Calculated properties

1. manganese at the symmetric [1-10] tilt boundary Σ3 (112) of fcc copper, on Cu sites, solute coverage 1.6 atoms/nm²: DFT (PBEsol) magnetic moment of the Mn solute 3.63 Bohr magnetons